First-principles data

clean (110) surface of RuAl, surface Ru atom (bonded to H, 6 Al and 4 Ru, and to Si of the adsorbate; 0.1 Å above the adsorbate-free surface's top heavy atom; one of 4 alike) beside reacted Si2H6 (split into 2 × SiH (on Ru) and 4 × H (on Ru)), coverage 1.00 × 10¹⁴ cm⁻²; PBEsol ΔSCF on r²SCAN+rVV10 geometries (remark: its lab check passed, but had no case like this; other products may be lower); core-level Ru 3d5/2 binding-energy shift (relative to the substrate's own line) 0.33 eV